Simulation summary

r²SCAN predicts that Ag2SiS3 (space group Cc, No. 9) has a Kurtz–Perry effective second-harmonic generation coefficient dKP of 12.8 pm/V, a maximum SHG coefficient d for parallel pump and harmonic polarizations of 21.4 pm/V and a Miller coefficient of 0.090 pm/V.